Calculated properties

Task: estimate the PBE+D3 result for Na2Ba6BiSbO12 in R-3.
Answer: harmonic mean of the directional hole effective masses 2.474 mₑ

Q: What does PBE+D3(BJ) give for CdSnSiGeO7 in P1 (remark: doubtful)?
A: The harmonic mean of the directional hole effective masses is 2.827 mₑ.

Task: estimate the PBE result for RbKH2In2B2P4O18 in P1 (remark: doubtful).
Answer: harmonic mean of the directional hole effective masses 5.091 mₑ

Task: estimate the LDA result for an atomically thin sheet of MoSeTe in #51 (1L).
Answer: harmonic mean of the directional hole effective masses 0.680 mₑ

Q: What does r²SCAN give for MgCdIn4S8 in #216?
A: The harmonic mean of the directional hole effective masses is 1.131 mₑ.

Q: What does PBE give for Pb4HfZrTi2O12 in #44?
A: The harmonic mean of the directional hole effective masses is 0.597 mₑ and the formation energy referenced to the Amm2 phases of Pb2ZrTiO6 and Pb2HfTiO6 is 0.351 meV atom⁻¹.

Q: What does LDA give for an atomically thin sheet of MoSTe in #8 (1L) (remark: doubtful)?
A: The harmonic mean of the directional hole effective masses is 1.144 mₑ.

Task: estimate the LDA result for Cs2RbTaO8 in #121 (remark: doubtful).
Answer: harmonic mean of the directional hole effective masses 5.730 mₑ

Task: estimate the r2SCAN+D3(BJ) result for an atomically thin sheet of 3R-MoS2 (1L) (remark: doubtful).
Answer: harmonic mean of the directional hole effective masses 2.839 mₑ

Task: estimate the PBE result for Y2AsPO8 in #119.
Answer: harmonic mean of the directional hole effective masses 3.518 mₑ

Q: What does WC give for a sheet of α-MgCl2 in R-3m (1 layer)?
A: The harmonic mean of the directional hole effective masses is 0.928 mₑ.

Q: What does PBE+D3(BJ) give for an atomically thin sheet of 2H-WSSe in #186 (3 layers thick)?
A: The harmonic mean of the directional hole effective masses is 1.017 mₑ.

Task: estimate the PBE result for ScIn2GaO6 in #187 (remark: doubtful).
Answer: harmonic mean of the directional hole effective masses 1.780 mₑ

Q: What does LAK give for rock-salt RbCl?
A: The harmonic mean of the directional hole effective masses is 1.750 mₑ.

Task: estimate the PBE+D3(BJ) result for ordered Sb2Se2.5S0.5 in #31.
Answer: harmonic mean of the directional hole effective masses 0.974 mₑ and formation energy referenced to the Pnma phases of Sb2Se3 and Sb2S3 3.586 meV atom⁻¹

Task: estimate the PBE+D3(BJ) result for In2AlGaS3Se in #6.
Answer: harmonic mean of the directional hole effective masses 0.518 mₑ

Task: estimate the r²SCAN result for Ba4ZnCd3O4Se4 in Pm.
Answer: harmonic mean of the directional hole effective masses 0.488 mₑ

Q: What does r2SCAN+D3(BJ) give for an atomically thin sheet of CdCl2 in #166 (1L) (remark: doubtful)?
A: The harmonic mean of the directional hole effective masses is 1.113 mₑ.

Task: estimate the PBEsol result for ordered CdTe0.5S0.5 in #115.
Answer: harmonic mean of the directional hole effective masses 0.127 mₑ

Task: estimate the LDA result for a sheet of MoTe4Br in P-1 (2 layers) (remark: doubtful).
Answer: harmonic mean of the directional hole effective masses 0.799 mₑ

Task: estimate the r²SCAN result for Pb3ZrHfSnO9 in Cm (remark: doubtful).
Answer: harmonic mean of the directional hole effective masses 0.946 mₑ

Q: What does PBE+U give for NaLi3InVO6 in P1 (remark: doubtful)?
A: The harmonic mean of the directional hole effective masses is 6.401 mₑ.

Task: estimate the LDA result for an atomically thin sheet of Ge4S2SeTe in #6 (1L).
Answer: harmonic mean of the directional hole effective masses 0.412 mₑ

Q: What does PBEsol+D3 give for LiSr3AsO6 in #167?
A: The harmonic mean of the directional hole effective masses is 1.984 mₑ.

Q: What does PBEsol give for SnSi2S3O3 in #1?
A: The harmonic mean of the directional hole effective masses is 1.881 mₑ and the formation energy referenced to the C2 phases of SnSi2O6 and SnSi2S6 is 38.08 meV atom⁻¹.

Task: estimate the r2SCAN+D3(BJ)-ATM result for ordered SnS1.5Se0.5 in #8 (remark: doubtful).
Answer: harmonic mean of the directional hole effective masses 0.562 mₑ

Task: estimate the r²SCAN result for Hf2ZrTiO8 in #21 (remark: doubtful).
Answer: harmonic mean of the directional hole effective masses 2.494 mₑ

Q: What does PBE+D3 give for BiSbI6 in #146?
A: The harmonic mean of the directional hole effective masses is 1.324 mₑ.

Task: estimate the PBEsol result for HfSnSi2O8 in #71.
Answer: harmonic mean of the directional hole effective masses 1.522 mₑ, G_VRH 130.9 GPa, VRH-averaged elastic modulus E 334.1 GPa, highest Gamma-point phonon wavenumber of the calculated cell 861.6 cm^-1, Voigt-Reuss-Hill Poisson ratio ν_VRH 0.276 and v_L (polycrystal) 7.986 km/s

Q: What does PBEsol give for MgPbHfTiO6 in #160?
A: The harmonic mean of the directional hole effective masses is 1.687 mₑ.

Task: estimate the PBE+D3(BJ) result for Mg4TeSSe2 in I-42m.
Answer: harmonic mean of the directional hole effective masses 0.629 mₑ and formation energy referenced to the P-4m2 phases of Mg2SSe and Mg2TeSe 0.326 meV atom⁻¹

Q: What does PBE+D3(BJ) give for Bi2Sb2Se3STe2 in #6?
A: The harmonic mean of the directional hole effective masses is 0.178 mₑ and the formation energy referenced to the P2/m phases of BiSbSe2Te and BiSbS2Te is 0.983 meV atom⁻¹.